Simulation summary

crystal; case; method; remark; result
α-quartz SiO2(0001) with 9.7 geminal silanols per nm²; etch step (*O)2SiF2 + Cl2(g) → (*O)SiClF2 + *OCl (Cl2 breaking the Si-O back bond), 1.44 nm² cell; rev-vdW-DF2//r2SCAN+rVV10; "not checked against measurements; a ligand bridges two atoms, which the equation doesn't show"; energy change on forming the product from the separated reactants 1.98 eV
the gas-phase dissociative electron attachment e⁻ + MoCpCl2 → MoCl2⁻ + Cp; -; PBE0-D3(BJ)//ωB97X-D3(BJ); not checked against measurements; thermodynamic threshold (T = 0 K) 1.36 eV